Simulation summary

| crystal | symmetry | system | method | remark | result |
|---|---|---|---|---|---|
| Hf$_{4}$AuSnN$_{2}$ | P$\bar{6}$m2 | (11$\bar{2}$0) surface plane, 4.8 Å film | r2SCAN | - | work function Φ 3.6 eV |
| Sr$_{2}$AlGeP | P2$_{1}$/m | - | r2SCAN | - | calculated VBM–CBM gap 0.4 eV |
| Ni$_{3}$Ag$_{3}$Sn$_{2}$ | Pmm2 | neutral tin vacancy (site 2 of 2), 32-atom cell | HSE06 | - | average DOS within approximately ±0.4 eV of the Fermi level 0.400 states/eV per atom |
| Ti$_{5}$S$_{4}$ | I4/m | - | TM | - | average DOS within approximately ±0.4 eV of the Fermi level 0.747 states/eV per atom |
| Mg3CdS4 | P-43m | - | r2SCAN | - | Voigt–Reuss–Hill shear modulus 20.05 GPa; Young's modulus (Voigt–Reuss–Hill average) 54.10 GPa; alloy formation enthalpy from the F$\bar{4}$3m parent compounds CdS and MgS -0.136 meV atom⁻¹; Poisson's ratio ν$_{H}$ in the Hill approximation 0.349; longitudinal acoustic velocity (polycrystalline average) 5.570 km/s; transverse acoustic velocity v$_{T}$ in polycrystalline form 2.680 km/s |
| CuBiSeTe | R$\bar{3}$m | - | HSE06+D3 | - | calculated VBM–CBM gap 1.0 eV |
| LaAu | Pnma | (001) surface plane, 5.9 Å film | PBEsol | - | average DOS within approximately ±0.2 eV of the Fermi level 1.457 states/eV per atom |
| Sr$_{6}$PdNi | P$\bar{3}$1c | lithium-on-palladium substitution, 1 in 4 | r2SCAN | doubtful: the moment doesn't fit the electron count, so bands are partly filled on this k-mesh | total spin magnetic moment of the cell 0.778 μ_B; largest atomic spin magnetic moment 0.178 μ_B |
| Hg$_{3}$Zn$_{5}$SSe$_{7}$ | Pm | neutral lithium interstitial defect, 32-atom cell, from the pure elements | HSE06 | doubtful: it includes the strain energy of another functional's geometry | ΔE$_{f}$ 0.0 eV |
| Sr$_{2}$Pt$_{4}$Si$_{3}$ | I$\bar{4}$m2 | (100) surface plane, 4.1 Å film | HSEsol | - | work function Φ 3.7 eV |
| Sr$_{8}$Bi$_{4}$OF$_{2}$ | I4/mmm | germanium-on-bismuth substitution (14-fold site), 1 in 8 | HSE06 | doubtful: a missing or small moment may come from starting with too little spin, or none | calculated largest spacing between adjacent energy levels near the Fermi level 1.139 eV; total spin magnetic moment of the cell 0.000 μ_B; largest atomic spin magnetic moment 0.000 μ_B |
| In$_{2}$Ta$_{2}$CO$_{7}$ | P1 | middle pair | LC-ωPBE | - | calculated largest spacing between adjacent energy levels near the Fermi level 7.169 eV; calculated electronic gap between occupied and empty levels 7.169 eV; total spin magnetic moment of the cell 2 μ_B; largest atomic spin magnetic moment 1.123 μ_B |
| CaPtGa$_{6}$ | P4/mmm | cobalt-on-platinum substitution, 1 in 4 | r2SCAN | - | average DOS within approximately ±0.4 eV of the Fermi level 0.289 states/eV per atom |
| Hf4ZnInC2 | P-6m2 | Ge substituting for In, 1 in 4 | PBEsol | - | substitutional energy -0.4 eV |
| MgAg$_{2}$MnO$_{4}$ | P2/m | - | PBEsol | - | largest atomic spin magnetic moment 2.741 μ_B |
| Zr4S7Se | Cm | - | r2SCAN | doubtful | CBM effective mass 0.64 m0 |
| Ni$_{2}$SiO$_{4}$ spinel | - | tellurium-on-nickel substitution, 1 in 8 | HSE06 | - | substitutional energy 5.8 eV |
| Cs2Rb2OBr2 | I4/mmm | S substituting for O, 1 in 5 | PBEsol | - | calculated largest spacing between adjacent energy levels near the Fermi level 1.004 eV; calculated electronic gap between occupied and empty levels 1.004 eV |
| HfTi2GeO8 | Cm | In substituting for Ti (5-fold site), 1 in 6 | PBEsol | - | substitutional energy 6.5 eV |
| Fe$_{6}$Cr$_{2}$MoMn$_{3}$ | Immm | - | PBEsol | - | density ρ 8.649 g/cm3; ⟨d$_{NN}$⟩ 2.411 angstrom; lattice parameter along the a axis 3.980 angstrom; length of lattice vector b 5.653 angstrom; c 11.94 angstrom; average distance from Cr to its 8 nearest neighbors 2.420 angstrom |
| TiNi$_{4}$P$_{2}$ | P4$_{2}$/mnm | tellurium-on-phosphorus substitution, 1 in 8 | r2SCAN | - | average DOS within approximately ±0.4 eV of the Fermi level 0.733 states/eV per atom |
| SmCo2Ge2(101) surface | #139 | t_film = 3.7 Å | MACE-MPA-0 (machine-learned potential) | - | E$_{surf}$ 1.6 J m⁻² |
| K$_{2}$TiRuO$_{6}$ | Fm$\bar{3}$m | - | HSE06 | - | average DOS within approximately ±0.4 eV of the Fermi level 0.358 states/eV per atom |
| SrRhCoSi$_{2}$ | I$\bar{4}$m2 | (100) surface plane, 6.0 Å film | PET-OMat-S (machine-learned potential) | - | E$_{surf}$ 1.4 J m⁻² |